With GGA-PBEsol, we obtain for a (100)-oriented Hf4IrRu3 surface [I4/mmm] (film thickness 6.8 Å) an electron work function of 4.47 eV.
With GGA-PBEsol, we obtain for a (100) slab of Al8W3 (~13 Å slab cut parallel to {320} of the tetragonal parent structure, with Co occupying the outermost Al sites) an electron work function of 4.53 eV.
Calculations on a (110)-oriented CaPt2Y surface [Fm-3m] (film thickness 7.3 Å) with HSEsol yield an electron work function of 3.26 eV.
Calculations on a (11-20)-oriented Al2CuNi surface [R3m] (film thickness 4.1 Å) with GGA-PBEsol yield an electron work function of 4.35 eV.
With GGA-PBEsol, we obtain for a (110)-oriented Co4Ni3 surface [Immm] (film thickness 8.0 Å) an electron work function of 5.18 eV.
With LDA, we obtain for a (110) slab of CoIr2Zn (ca. 8 Å thick) an electron work function of 5.13 eV.
With N12, we obtain for a (111)-oriented In2NNi6 surface [Fm-3m] (film thickness 8.7 Å) an electron work function of 4.45 eV.
With r²SCAN, we obtain for the (001) surface of Ag7Cu2 [P-1] (12.0 Å film) an electron work function of 4.31 eV.